r²SCAN gives an O atom (bonded to 3 In and 1 Ga; 3.84 Å from the defect) at an O vacancy (charge +2; the missing O was bonded to 3 In; nearest metals In at 2.2 Å, In at 2.3 Å, In at 2.5 Å, In at 3.4 Å and In at 3.4 Å) in amorphous In-Ga-O with In:Ga = 2:1 (remark: not checked against measurements; a learned potential made the glass; without the cell's charged background, about 0.2 eV higher per unit of positive charge; with the core hole its sign may differ) an initial-state O 1s core-level shift (CLS) from the mean O binding energy in the defect-free film of 0.33 eV and an initial-state O 1s core-level binding energy shift relative to the same atom in the defect-free structure of 0.31 eV.
r²SCAN predicts that an O atom (bonded to 1 In and 3 Zn; to 4 Zn without the defect; 2.52 Å from the defect) at interstitial H (charge -1; as H on metal; nearest metals Zn at 1.7 Å, Zn at 1.7 Å, Zn at 1.9 Å, Zn at 3.1 Å and Zn at 3.2 Å) in amorphous In-Zn oxide (In:Zn = 1:5) (remark: not checked against measurements; a learned potential made the glass; usually not the lowest form at this charge; without the cell's charged background, about 0.2 eV higher per unit of positive charge; with the core hole its sign may differ) has an initial-state O 1s core-level shift (CLS) from the mean O binding energy in the defect-free film of 0.45 eV and an initial-state O 1s core-level binding energy shift relative to the same atom in the defect-free structure of 0.37 eV.
r²SCAN predicts that an O atom (bonded to 3 In and 1 Ga; 3.33 Å from the defect) at interstitial H (charge -1; as a hydroxyl; nearest metals Zn at 2.5 Å, Zn at 2.6 Å, Ga at 2.6 Å, Zn at 2.7 Å and Zn at 3.0 Å) in amorphous In-Ga-Zn-O (In:Ga:Zn = 5:1:6) (remark: not checked against measurements; a learned potential made the glass; it may ionize in a larger cell; metals trap two of the electrons, and in HSE06 such forms are almost never as stable as charge +1; includes a lasting rearrangement of the glass; without the cell's charged background, about 0.2 eV higher per unit of positive charge; with the core hole its sign may differ) has an initial-state O 1s core-level shift (CLS) from the mean O binding energy in the defect-free film of -0.34 eV and an initial-state O 1s core-level binding energy shift relative to the same atom in the defect-free structure of 0.12 eV.
r²SCAN gives an O atom (bonded to 3 Ga; 2.84 Å from the defect) at an O vacancy holding two H (charge 0; as two H on metals; the missing O was bonded to 3 Ga; nearest metals Ga at 1.9 Å, Ga at 2.3 Å, Ga at 2.4 Å, Ga at 2.9 Å and Ga at 3.0 Å) in amorphous In-Ga oxide (In:Ga = 1:2) (remark: not checked against measurements; a learned potential made the glass; with the core hole its sign may differ) an initial-state O 1s core-level shift (CLS) from the mean O binding energy in the defect-free film of 0.12 eV and an initial-state O 1s core-level binding energy shift relative to the same atom in the defect-free structure of -0.07 eV.
r²SCAN gives an O atom (bonded to 2 In and 2 Zn; 3.39 Å from the defect) at interstitial H (charge +1; as a hydroxyl; nearest metals In at 2.4 Å, In at 2.6 Å, Zn at 2.8 Å, In at 2.8 Å and In at 2.8 Å) in amorphous In-Zn oxide (In:Zn = 5:1) (remark: not checked against measurements; a learned potential made the glass; without the cell's charged background, about 0.2 eV higher per unit of positive charge; with the core hole its sign may differ) an initial-state O 1s core-level shift (CLS) from the mean O binding energy in the defect-free film of 0.62 eV and an initial-state O 1s core-level binding energy shift relative to the same atom in the defect-free structure of 0.11 eV.
r²SCAN gives an O atom (bonded to 2 In, 1 Ga and 1 Zn; 3.27 Å from the defect) at an O vacancy (charge 0; the missing O was bonded to 2 In and 1 Ga; nearest metals Ga at 1.4 Å, In at 2.0 Å, In at 2.0 Å, Ga at 3.1 Å and Zn at 3.1 Å) in reduced-density amorphous InGaZnO$_4$ (ρ = 4.75 g cm⁻³) (remark: not checked against measurements; a learned potential made the glass; with the core hole its sign may differ) an initial-state O 1s core-level shift (CLS) from the mean O binding energy in the defect-free film of 0.10 eV and an initial-state O 1s core-level binding energy shift relative to the same atom in the defect-free structure of -0.19 eV.
r²SCAN predicts that an O atom (bonded to 3 In and 1 Zn; to 2 In and 1 Zn without the defect; 3.98 Å from the defect) at interstitial H (charge +1; as a hydroxyl; nearest metals Ga at 2.4 Å, In at 2.5 Å, Ga at 2.5 Å, Ga at 2.8 Å and Ga at 3.0 Å) in amorphous In-Ga-Zn-O (In:Ga:Zn = 2:3:1) (remark: not checked against measurements; a learned potential made the glass; includes a lasting rearrangement of the glass; without the cell's charged background, about 0.2 eV higher per unit of positive charge; with the core hole its sign may differ) has an initial-state O 1s core-level shift (CLS) from the mean O binding energy in the defect-free film of 0.80 eV and an initial-state O 1s core-level binding energy shift relative to the same atom in the defect-free structure of 0.48 eV.
r²SCAN predicts that an O atom (bonded to 1 In and 2 Ga; 3.78 Å from the defect) at an O vacancy (charge 0; the missing O was bonded to 1 In, 1 Ga and 1 Zn; nearest metals Zn at 1.6 Å, Ga at 1.6 Å, In at 2.2 Å, Ga at 3.2 Å and Ga at 3.7 Å) in amorphous In-Ga-Zn-O (In:Ga:Zn = 3:2:1) (remark: not checked against measurements; a learned potential made the glass; with the core hole its sign may differ) has an initial-state O 1s core-level shift (CLS) from the mean O binding energy in the defect-free film of 0.40 eV and an initial-state O 1s core-level binding energy shift relative to the same atom in the defect-free structure of -0.11 eV.
r²SCAN predicts that an O atom (bonded to 1 Ga and 3 Zn; 3.87 Å from the defect) at an O vacancy (charge +2; the missing O was bonded to 3 In; nearest metals In at 2.5 Å, In at 2.6 Å, In at 3.0 Å, Zn at 3.2 Å and Zn at 3.4 Å) in amorphous In-Ga-Zn-O (In:Ga:Zn = 3:1:2) (remark: not checked against measurements; a learned potential made the glass; without the cell's charged background, about 0.2 eV higher per unit of positive charge; with the core hole its sign may differ) has an initial-state O 1s core-level shift (CLS) from the mean O binding energy in the defect-free film of -0.39 eV and an initial-state O 1s core-level binding energy shift relative to the same atom in the defect-free structure of -0.12 eV.
r²SCAN predicts that an O atom (neighbours Ga at 1.84 Å (which has 4 O), Ga at 1.88 Å (5 O), Zn at 2.02 Å (5 O), Zn at 2.25 Å (5 O)) in amorphous In-Ga-Zn-O (In:Ga:Zn = 1:1:4) (defect-free, quenched sample 6) (remark: not checked against measurements; a learned potential made the glass) has an initial-state O 1s core-level shift (CLS) from the mean O binding energy in the defect-free film of -0.07 eV.
r²SCAN predicts that an O atom (bonded to 1 Ga and 3 Zn; 3.81 Å from the defect) at interstitial H (charge +1; as a hydroxyl; nearest metals Zn at 2.5 Å, Ga at 2.5 Å, Zn at 2.5 Å, Zn at 2.6 Å and Zn at 2.7 Å) in amorphous Ga-Zn-O with Ga:Zn = 1:5 (remark: not checked against measurements; a learned potential made the glass; without the cell's charged background, about 0.2 eV higher per unit of positive charge; with the core hole its sign may differ) has an initial-state O 1s core-level shift (CLS) from the mean O binding energy in the defect-free film of 0.54 eV and an initial-state O 1s core-level binding energy shift relative to the same atom in the defect-free structure of 0.30 eV.
r²SCAN predicts that an O atom (bonded to 2 Ga and 1 Zn; 3.98 Å from the defect) at an O vacancy holding one H (charge +1; as H on metal; the missing O was bonded to 2 Ga and 1 Zn; nearest metals Ga at 1.8 Å, Zn at 2.0 Å, Ga at 3.1 Å, Ga at 3.5 Å and Zn at 3.6 Å) in amorphous Ga-Zn oxide (Ga:Zn = 1:1) (remark: not checked against measurements; a learned potential made the glass; without the cell's charged background, about 0.2 eV higher per unit of positive charge; with the core hole its sign may differ) has an initial-state O 1s core-level shift (CLS) from the mean O binding energy in the defect-free film of 0.01 eV and an initial-state O 1s core-level binding energy shift relative to the same atom in the defect-free structure of 0.02 eV.
r²SCAN predicts that an O atom (bonded to 2 Ga and 1 Zn; 3.15 Å from the defect) at an O vacancy (charge 0; the missing O was bonded to 1 Ga and 2 Zn; nearest metals Zn at 1.3 Å, Ga at 1.6 Å, Zn at 1.7 Å, Zn at 3.4 Å and Ga at 3.5 Å) in amorphous Ga-Zn-O with Ga:Zn = 1:2 (remark: not checked against measurements; a learned potential made the glass; with the core hole its sign may differ) has an initial-state O 1s core-level shift (CLS) from the mean O binding energy in the defect-free film of 0.03 eV and an initial-state O 1s core-level binding energy shift relative to the same atom in the defect-free structure of 0.07 eV.
r²SCAN gives an O atom (bonded to 1 In and 2 Ga; 3.46 Å from the defect) at an O vacancy holding one H (charge -1; as H on metal; the missing O was bonded to 2 Ga and 1 Zn; nearest metals Ga at 1.3 Å, Ga at 1.7 Å, Zn at 2.1 Å, Ga at 3.0 Å and Ga at 3.5 Å) in amorphous In-Ga-Zn-O (In:Ga:Zn = 1:4:1) (remark: not checked against measurements; a learned potential made the glass; metals trap two of the electrons, and in HSE06 such forms are almost never as stable as charge +1; without the cell's charged background, about 0.2 eV higher per unit of positive charge; with the core hole its sign may differ) an initial-state O 1s core-level shift (CLS) from the mean O binding energy in the defect-free film of 0.01 eV and an initial-state O 1s core-level binding energy shift relative to the same atom in the defect-free structure of -0.30 eV.
r²SCAN predicts that an O atom (bonded to 2 In and 1 Zn; 3.28 Å from the defect) at an O vacancy holding one H (charge +1; as H on metal; the missing O was bonded to 2 In and 2 Zn; nearest metals Zn at 1.9 Å, Zn at 1.9 Å, In at 2.1 Å, In at 2.5 Å and Zn at 3.7 Å) in amorphous In-Ga-Zn oxide (In:Ga:Zn = 3:1:1) (remark: not checked against measurements; a learned potential made the glass; without the cell's charged background, about 0.2 eV higher per unit of positive charge; with the core hole its sign may differ) has an initial-state O 1s core-level shift (CLS) from the mean O binding energy in the defect-free film of -0.16 eV and an initial-state O 1s core-level binding energy shift relative to the same atom in the defect-free structure of -0.04 eV.
r²SCAN predicts that an O atom (bonded to 3 In and 1 Zn; 3.17 Å from the defect) at an O vacancy (charge +2; the missing O was bonded to 2 In and 2 Zn; nearest metals Zn at 2.2 Å, In at 2.3 Å, In at 2.5 Å, Zn at 2.5 Å and In at 3.4 Å) in amorphous In-Ga-Zn oxide (In:Ga:Zn = 10:1:1) (remark: not checked against measurements; a learned potential made the glass; without the cell's charged background, about 0.2 eV higher per unit of positive charge; with the core hole its sign may differ) has an initial-state O 1s core-level shift (CLS) from the mean O binding energy in the defect-free film of 0.26 eV and an initial-state O 1s core-level binding energy shift relative to the same atom in the defect-free structure of -0.19 eV.